DFT results

Task: estimate the r²SCAN result for a neutral missing Si atom (VSi) (site 4 of 5) in SnSi$_5$CGe$_5$ (#8) (36-atom cell).
Answer: electronic DOS in a window of about ±0.4 eV centered on the Fermi energy 0.186 states/eV per atom

Q: What does HISS give for a (010)-oriented In$_3$Ga$_2$As$_4$Sb surface (#8) (6.4 Å film)?
A: The computed minimum vertical band gap is 1.453 eV.

Task: estimate the rVV10 result for Ni2TeSe3 (R-3m) (remark: without LO-TO splitting).
Answer: highest Γ-point phonon frequency 247 cm-1

Task: estimate the r2SCAN+D3(BJ) result for a (010)-oriented surface of yttrium scandium gallium nitride Y$_2$ScGaN$_4$ (#12) (8.1 Å film).
Answer: electron affinity χ 2.38 eV

Task: estimate the GGA-PBEsol result for NiBiTe (Pmn21).
Answer: lowest optical phonon frequency at Γ (imaginary shown as negative) 67.38 cm-1

Q: What does HSE give for GaAl5P4As2 (P3m1)?
A: The ΔH$_f$ is -0.66 eV per atom.

Task: estimate the LDA result for a (010)-oriented intermetallic Sr$_2$AgAl surface (#11) (9.3 Å film).
Answer: E$_{vac}$ − E$_F$ 2.41 eV

Task: estimate the GGA-PBEsol result for a substitutional B impurity at the C site (BC) (site 1 of 3) in yttrium carbide Y$_4$C$_5$ (#55) (1 in 20) (remark: doubtful: the cells may differ in a second way, such as a distortion that only some of them made, so their differences needn't come from the stated change).
Answer: electronic DOS in a window of about ±0.4 eV centered on the Fermi energy 0.362 states/eV per atom

Task: estimate the r²SCAN result for a (001)-oriented monoclinic zirconia surface (#14) (10.4 Å film).
Answer: electron affinity χ 3.33 eV
When ZrO2 (phase not stated) is measured, the electron affinity is 2.5 eV.

Task: estimate the GGA-PBEsol result for a substitutional Si impurity at the Au site (SiAu) in intermetallic NbAu$_2$ (#191) (1 in 18).
Answer: electronic DOS in a window of about ±0.4 eV centered on the Fermi energy 0.556 states/eV per atom

Q: What does HSE give for a (10$\bar{1}$0)-oriented intermetallic SrMgAu$_2$Ga$_2$ surface (#164) (7.7 Å film)?
A: The E$_{vac}$ − E$_F$ is 3.41 eV.

Task: estimate the HSE result for a (110)-oriented intermetallic Ca$_5$Mg surface (#123) (8.4 Å film) (remark: doubtful: it includes the strain energy of another functional's geometry).
Answer: surface energy σ 0.49 J m⁻²

Task: estimate the r²SCAN result for zinc substituting for boron (site 2 of 2) in SrB4O7 (strontium tetraborate) (#31) (1 in 16) (remark: doubtful: the cell isn't fully relaxed).
Answer: substitution energy 5.80 eV

Q: What does HSE give for a (110)-oriented surface of scandium telluride Sc$_3$Te$_4$ (#12) (7.8 Å film)?
A: The computed band gap is 0.00 eV.

Task: estimate the GGA-PBEsol result for Li$_3$Ba$_3$SbBi$_2$ (#189).
Answer: m$_e$* 0.24 m₀

Task: estimate the r²SCAN result for a substitutional Re impurity at the Pb site (RePb) in galena (lead sulfide) (#225) (1 in 16).
Answer: maximum site-projected spin moment 2.699 μ_B